Simulation summary

Crystal, Symmetry, Theory, Remark, Calculated E_gap [eV], lab value
SiGe, R-3m, GFN1-xTB (tight binding), doubtful: the gap is so narrow that the bands may be crossed or inverted, 0.11, "Si0.5Ge0.5 (alloy, amorphous): optical gap = 1.45 eV (film, hydrogenated a-Si,Ge:H, about 50 at.% Ge, glow discharge, Tauc plot)"